Calculated properties

According to r²SCAN, a CaBe2Ge2-type SrPd2Sb2(101) slab (outermost layer PdSb, subsurface PdSb and PdSb) has a work function φ of 4.81 eV.

According to r²SCAN, an O vacancy next to a Zr vacancy in HfZrO4 in Pc (atomically ordered alloy) (remark: v_O–v_Zr(-6) may not be converged) has a transition level ε(4-/6-) measured from the VBM of 4.71 eV.